Calculated properties

PBEsol gives orthorhombic PtMo2B2 (Immm) a formation energy from the elements of -0.4 eV/atom.
r2SCAN+D3(BJ) gives monoclinic La3YPSbBi2 (Pm) a formation energy from the elements of -1.4 eV/atom.